Calculated properties

wurtzite AlN with B on 16.7% of the cation sites, stress-free, one quasi-random Al40B8N48 cell by r²SCAN (remark: the same calculation in r2SCAN+rVV10 missed its lab check) -> ε∞ (E ⊥ c) 4.32, optical dielectric constant along the c-axis 4.50
wurtzite GaN doped with 8.33% Gd on the cation sites, (0001) layer biaxially strained by -1%, one Ga44Gd4N48 quasirandom cell, no configurational averaging by r²SCAN (remark: the same calculation in r2SCAN+rVV10 missed its lab check) -> ε∞ (E ⊥ c) 5.58, optical dielectric constant along the c-axis 5.79
wurtzite GaN with Sc on 33.3% of the cation sites, with the dopants confined to every second basal plane, stress-free, Ga32Sc16N48 cell by r2SCAN+rVV10 (remark: this method missed its lab check) -> ε∞ (E ⊥ c) 5.88, optical dielectric constant along the c-axis 5.84
wurtzite GaN doped with 8.33% Lu on the cation sites, (0001) layer biaxially strained by +1%, one Ga44Lu4N48 quasirandom cell, no configurational averaging by r2SCAN+rVV10 (remark: this method missed its lab check) -> ε∞ (E ⊥ c) 5.60, optical dielectric constant along the c-axis 5.70
wurtzite GaN doped with 16.7% Sb on the cation sites, zero stress, one Ga40Sb8N48 special quasirandom structure (SQS) by DFT-LDA (remark: the same calculation in r2SCAN+rVV10 missed its lab check; the gap is narrow, which makes responses unsure) -> ε∞ (E ⊥ c) 9.03, optical dielectric constant along the c-axis 10.49
wurtzite AlN doped with 25% Sc on the cation sites, (0001) layer biaxially strained by +3%, one Al36Sc12N48 quasirandom cell, no configurational averaging by GGA-PBEsol (remark: the same calculation in r2SCAN+rVV10 missed its lab check) -> ε∞ (E ⊥ c) 5.28, optical dielectric constant along the c-axis 5.64
Hf-substituted wurtzite Al0.75Sc0.25N (cation-site fraction 6.25%) with compensating cation vacancies (cation-site fraction 2.08%), (0001) layer biaxially strained by 0%, one Al32Sc12Hf3N48 quasirandom cell, no configurational averaging by r2SCAN+rVV10 (remark: this method missed its lab check) -> ε∞ (E ⊥ c) 4.99, optical dielectric constant along the c-axis 5.28
wurtzite AlN co-doped with Ca (8.33% of cation sites) and Ge (8.33% of cation sites), zero stress, one Al40Ca4Ge4N48 special quasirandom structure (SQS) by DFT-LDA (remark: the same calculation in r2SCAN+rVV10 missed its lab check) -> ε∞ (E ⊥ c) 4.75, optical dielectric constant along the c-axis 4.95
wurtzite GaN doped with 4.17% Lu on the cation sites, zero stress, one Ga46Lu2N48 special quasirandom structure (SQS) by GGA-PBEsol (remark: the same calculation in r2SCAN+rVV10 missed its lab check) -> ε∞ (E ⊥ c) 5.93, optical dielectric constant along the c-axis 6.11
wurtzite GaN with Sc on 41.7% of the cation sites, with the dopants filling adjacent basal planes in turn, stress-free, Ga28Sc20N48 cell by r2SCAN+rVV10 (remark: this method missed its lab check) -> ε∞ (E ⊥ c) 5.92, optical dielectric constant along the c-axis 5.89
wurtzite AlN doped with 16.7% La on the cation sites, (0001) layer biaxially strained by -2%, one Al40La8N48 quasirandom cell, no configurational averaging by DFT-LDA (remark: the same calculation in r2SCAN+rVV10 missed its lab check) -> ε∞ (E ⊥ c) 5.58, optical dielectric constant along the c-axis 5.76
wurtzite GaN co-doped with Be (4.17% of cation sites) and Sn (4.17% of cation sites), zero stress, one Ga44Be2Sn2N48 special quasirandom structure (SQS) by DFT-LDA (remark: the same calculation in r2SCAN+rVV10 missed its lab check) -> ε∞ (E ⊥ c) 5.74, optical dielectric constant along the c-axis 5.93
wurtzite AlN co-doped with Ca (25% of cation sites) and Ge (25% of cation sites), zero stress, one Al24Ca12Ge12N48 special quasirandom structure (SQS) by HSE (remark: the same calculation in r2SCAN+rVV10 missed its lab check) -> ε∞ (E ⊥ c) 4.68, optical dielectric constant along the c-axis 4.76
wurtzite Al0.67Sc0.33N with B on 2.08% of the cation sites, stress-free, one quasi-random Al31Sc16BN48 cell by DFT-LDA (remark: the same calculation in r2SCAN+rVV10 missed its lab check) -> ε∞ (E ⊥ c) 5.40, optical dielectric constant along the c-axis 5.72
wurtzite-type GaN substituted with calcium on 6.25% of the cation sites and compensating nitrogen vacancies on 2.08% of the nitrogen sites, zero stress, one Ga45Ca3N47 special quasirandom structure (SQS) by r2SCAN+rVV10 (remark: this method missed its lab check) -> ε∞ (E ⊥ c) 5.68, optical dielectric constant along the c-axis 5.81
wurtzite-type AlN doped with silicon on 2.08% of the cation sites and carbon on 2.08% of the anion sites, zero stress, one Al47SiCN47 special quasirandom structure (SQS) by GGA-PBEsol (remark: the same calculation in r2SCAN+rVV10 missed its lab check) -> ε∞ (E ⊥ c) 4.59, optical dielectric constant along the c-axis 4.83
wurtzite Al0.75Sc0.25N doped with 8.33% Gd on the cation sites, zero stress, one Al32Sc12Gd4N48 special quasirandom structure (SQS) by DFT-LDA (remark: the same calculation in r2SCAN+rVV10 missed its lab check) -> ε∞ (E ⊥ c) 5.52, optical dielectric constant along the c-axis 5.74
wurtzite AlN co-doped with Zn (8.33% of cation sites) and Ge (8.33% of cation sites), zero stress, one Al40Zn4Ge4N48 special quasirandom structure (SQS) by r2SCAN+rVV10 (remark: this method missed its lab check) -> ε∞ (E ⊥ c) 4.43, optical dielectric constant along the c-axis 4.65
wurtzite GaN with Gd on 8.33% of the cation sites, stress-free, one quasi-random Ga44Gd4N48 cell by DFT-LDA (remark: the same calculation in r2SCAN+rVV10 missed its lab check) -> ε∞ (E ⊥ c) 5.97, optical dielectric constant along the c-axis 6.12
wurtzite Al0.75Sc0.25N doped with 16.7% La on the cation sites, (0001) layer biaxially strained by +1%, one Al28Sc12La8N48 quasirandom cell, no configurational averaging by DFT-LDA (remark: the same calculation in r2SCAN+rVV10 missed its lab check) -> ε∞ (E ⊥ c) 6.24, optical dielectric constant along the c-axis 6.37
wurtzite ZnO doped with 8.33% Be on the cation sites, (0001) layer biaxially strained by -2%, one Zn44Be4O48 quasirandom cell, no configurational averaging by DFT-LDA (remark: the same calculation in r2SCAN+rVV10 missed its lab check) -> ε∞ (E ⊥ c) 4.64, optical dielectric constant along the c-axis 4.83
wurtzite AlN doped with 16.7% Sc on the cation sites, (0001) layer biaxially strained by -1%, one Al40Sc8N48 quasirandom cell, no configurational averaging by GGA-PBEsol (remark: the same calculation in r2SCAN+rVV10 missed its lab check) -> ε∞ (E ⊥ c) 4.97, optical dielectric constant along the c-axis 5.23
wurtzite Al0.67Sc0.33N doped with 16.7% B on the cation sites, (0001) layer biaxially strained by -2%, one Al24Sc16B8N48 quasirandom cell, no configurational averaging by r²SCAN (remark: the same calculation in r2SCAN+rVV10 missed its lab check) -> ε∞ (E ⊥ c) 5.28, optical dielectric constant along the c-axis 5.34
wurtzite AlN co-doped with Ca (16.7% of cation sites) and Ta (8.33% of cation sites), zero stress, one Al36Ca8Ta4N48 special quasirandom structure (SQS) by r²SCAN (remark: the same calculation in r2SCAN+rVV10 missed its lab check) -> ε∞ (E ⊥ c) 4.79, optical dielectric constant along the c-axis 4.95
wurtzite GaN with Li on 2.08% of the cation sites and Si on 4.17% of the cation sites, stress-free, one quasi-random Ga45Si2LiN48 cell by DFT-LDA (remark: the same calculation in r2SCAN+rVV10 missed its lab check) -> ε∞ (E ⊥ c) 5.59, optical dielectric constant along the c-axis 5.77
wurtzite AlN co-doped with Ca (16.7% of cation sites) and V (8.33% of cation sites), zero stress, one Al36Ca8V4N48 special quasirandom structure (SQS) by HSE (remark: the same calculation in r2SCAN+rVV10 missed its lab check) -> ε∞ (E ⊥ c) 4.80, optical dielectric constant along the c-axis 4.92
wurtzite Al0.67Sc0.33N with Ca on 8.33% of the cation sites and O on 8.33% of the anion sites, stress-free, one quasi-random Al28Sc16Ca4N44O4 cell by HSE (remark: the same calculation in r2SCAN+rVV10 missed its lab check) -> ε∞ (E ⊥ c) 4.68, optical dielectric constant along the c-axis 4.82
wurtzite Ga0.75Sc0.25N doped with 4.17% La on the cation sites, zero stress, one Ga34Sc12La2N48 special quasirandom structure (SQS) by r²SCAN (remark: the same calculation in r2SCAN+rVV10 missed its lab check) -> ε∞ (E ⊥ c) 5.87, optical dielectric constant along the c-axis 5.96
wurtzite-type Al0.67Sc0.33N substituted with zinc on 18.8% of the cation sites and compensating nitrogen vacancies on 6.25% of the nitrogen sites, zero stress, one Al23Sc16Zn9N45 special quasirandom structure (SQS) by HSE (remark: the same calculation in r2SCAN+rVV10 missed its lab check) -> ε∞ (E ⊥ c) 4.88, optical dielectric constant along the c-axis 5.18
wurtzite AlN co-doped with Mg (16.7% of cation sites) and Hf (16.7% of cation sites), zero stress, one Al32Mg8Hf8N48 special quasirandom structure (SQS) by DFT-LDA (remark: the same calculation in r2SCAN+rVV10 missed its lab check) -> ε∞ (E ⊥ c) 5.14, optical dielectric constant along the c-axis 5.44
wurtzite Al0.67Sc0.33N doped with 16.7% La on the cation sites, (0001) layer biaxially strained by -3%, one Al24Sc16La8N48 quasirandom cell, no configurational averaging by DFT-LDA (remark: the same calculation in r2SCAN+rVV10 missed its lab check) -> ε∞ (E ⊥ c) 6.46, optical dielectric constant along the c-axis 6.57
wurtzite AlN co-doped with Mg (16.7% of cation sites) and Ti (16.7% of cation sites), (0001) layer biaxially strained by +3%, one Al32Mg8Ti8N48 quasirandom cell, no configurational averaging by GGA-PBEsol (remark: the same calculation in r2SCAN+rVV10 missed its lab check) -> ε∞ (E ⊥ c) 5.52, optical dielectric constant along the c-axis 6.00